First-principles data

With LAK on r2SCAN geometries, we obtain for an O atom (bonded to 1 In, 1 Ga and 1 Zn; 2.80 Å from the defect) at interstitial H (charge -1; as H on metal; nearest metals Ga at 1.6 Å, In at 2.9 Å, Zn at 2.9 Å, In at 3.1 Å and Zn at 3.1 Å) in a-InGaZnO<sub>4</sub> (low density, 4.75 g/cc) (remark: such values missed their lab check; a learned potential made the glass; the structure isn't a minimum in HSE06; usually not the lowest form at this charge; includes a lasting rearrangement of the glass) a ¹⁷O quadrupolar coupling constant C_Q of 4.90 MHz.